Calculated properties

r2SCAN-D4//ωB97X-D3(BJ) gives the gas-phase ligand exchange MoF5 + AlH(CH3)2 → MoHF4 + Al(CH3)2F (remark: not checked against measurements) a ΔH_rxn at 298 K of -95.2 kJ mol⁻¹.

CCSD(T)//ωB97X-D3(BJ) predicts that the gas-phase proton-transfer reaction ScBr3 + H2O2 → Sc(OOH)Br2 + HBr (remark: the same calculation in ωB97M-V missed its lab check on transition metals' reaction enthalpies) has a ΔH_rxn at 298 K of -19.8 kJ mol⁻¹.

PW6B95-D3(BJ)//ωB97X-D3(BJ) gives the gas-phase abstraction WOCl4 + GeH3 → WOCl3 + GeH3Cl (remark: the same calculation in ωB97M-V missed its lab check on transition metals' reaction enthalpies; strong spin-orbit coupling is left out) a ΔH_rxn at 298 K of -122.9 kJ mol⁻¹.

PW6B95-D3(BJ)//ωB97X-D3(BJ) predicts that the gas-phase oxidative addition Rh(EtCp) + H2S → RhH(EtCp)(SH) (remark: the same calculation in ωB97M-V missed its lab check on transition metals' reaction enthalpies) has a ΔH_rxn at 298 K of -200.4 kJ mol⁻¹.

CCSD(T)//ωB97X-D3(BJ) gives the gas-phase proton-transfer reaction WO2ClF + HF → WO2F2 + HCl (remark: the same calculation in ωB97M-V missed its lab check on transition metals' reaction enthalpies) a ΔH_rxn at 298 K of 1.7 kJ mol⁻¹.

PBE0-D3(BJ)//ωB97X-D3(BJ) gives the gas-phase proton-transfer reaction SiH3CH3 + H2 → SiH4 + CH4 a ΔH_rxn at 298 K of -16.8 kJ mol⁻¹.

PBE0-D3(BJ)//ωB97X-D3(BJ) gives the gas-phase proton-transfer reaction SiH2I2 + HBr → SiH2BrI + HI a ΔH_rxn at 298 K of -7.1 kJ mol⁻¹.

CCSD(T)//ωB97X-D3(BJ) predicts that the vapor-phase conversion of Ru(CO)4 into RuH(SH)(CO)4 via H2S oxidative addition (remark: the same calculation in ωB97M-V missed its lab check on transition metals' reaction enthalpies) has a ΔH_rxn at 298 K of -120.2 kJ mol⁻¹.

PBE0-D3(BJ)//ωB97X-D3(BJ) gives the gas-phase metathesis reaction Sn(N(CH3)2)4 + Al(CH3)3 ⟶ Sn(N(CH3)2)3(CH3) + Al(N(CH3)2)(CH3)2 (remark: not checked against measurements) a ΔH_rxn at 298 K of -81.1 kJ mol⁻¹.

r2SCAN-D4//ωB97X-D3(BJ) gives the gas-phase abstraction reaction of HfCl4 with GeH3 to give HfCl3 and GeH3Cl (remark: the same calculation in ωB97M-V missed its lab check on transition metals' reaction enthalpies; strong spin-orbit coupling is left out) a ΔH_rxn at 298 K of 96.7 kJ mol⁻¹.

r2SCAN-D4//ωB97X-D3(BJ) predicts that the gas-phase abstraction Cu(dmap)2 + CH3 → Cu(CH3N(CH3)CHCH(CH3)O)(dmap) + CH4 (dmap: 1-dimethylamino-2-propoxide) (remark: the same calculation in ωB97M-V missed its lab check on transition metals' reaction enthalpies) has a ΔH_rxn at 298 K of -112.1 kJ mol⁻¹.

PW6B95-D3(BJ)//ωB97X-D3(BJ) gives the gas-phase proton-transfer reaction BHCl2 + H2 → BH2Cl + HCl a ΔH_rxn at 298 K of 80.6 kJ mol⁻¹.

PBE0-D3(BJ)//ωB97X-D3(BJ) gives the gas-phase oxidative addition Ru(Me-amd)2(CO) + SiH2Cl2 → Ru(Me-amd)2(SiH2Cl)Cl(CO) (Me-amd: N,N'-dimethylacetamidinate) (remark: the same calculation in ωB97M-V missed its lab check on transition metals' reaction enthalpies; a species has a lower, rearranged form; the bond is only partly broken in the product) a ΔH_rxn at 298 K of -48.3 kJ mol⁻¹.

r2SCAN-D4//ωB97X-D3(BJ) predicts that the gas-phase ligand exchange TaH(CH3)3Cl + BH3 → TaH2(CH3)3 + BH2Cl (remark: not checked against measurements) has a ΔH_rxn at 298 K of 80.0 kJ mol⁻¹.

r2SCAN-D4//ωB97X-D3(BJ) predicts that the gas-phase proton-transfer reaction B(CH3)2(NH2) + NH3 → B(CH3)(NH2)2 + CH4 has a ΔH_rxn at 298 K of -91.1 kJ mol⁻¹.

PW6B95-D3(BJ)//ωB97X-D3(BJ) gives the gas-phase proton-transfer reaction ZrCl2F2 + HF → ZrClF3 + HCl (remark: the same calculation in ωB97M-V missed its lab check on transition metals' reaction enthalpies) a ΔH_rxn at 298 K of -21.5 kJ mol⁻¹.